tetragonal LiY2AuO2Te2 [P-4m2, #115] (+2.4% strain along the [100] axis, no transverse cell relaxation) was studied in SCAN (remark: doubtful: the cell isn't fully relaxed), where its energy relative to the unstrained structure equals 5.027 meV atom⁻¹ and its uniaxial stress (+ tensile, − compressive) equals 3.290 GPa. Within MACE-MPA-0 (machine-learned potential), trigonal SnSi5 [P3m1, #156] (+3% equibiaxial strain in (0001)) is found to have an energy relative to the unstrained structure of 18.60 meV atom⁻¹ and a mean biaxial stress (tension positive) of 4.215 GPa. monoclinic Lu2BiAsO8 [C2, #5] (+2.4% equibiaxial strain in (001)) was studied in DFT (PBEsol) (remark: doubtful: the cells may differ in a second way, such as a distortion that only some of them made, so their differences needn't come from the stated change), where its energy relative to the unstrained structure equals 5.595 meV atom⁻¹ and its mean biaxial stress (tension positive) equals 3.980 GPa. Within DFT (PBEsol), orthorhombic Cd3Hg2S4Te [Imm2, #44] (-1.5% equibiaxial strain in (100)) is found to have an energy relative to the unstrained structure of 2.957 meV atom⁻¹ and a mean biaxial stress (tension positive) of -1.191 GPa.